Calculated properties

1. Be2 S3 Te1 Zn2 (Cm): r²SCAN (remark: doubtful) electron effective mass m* 0.41 m_e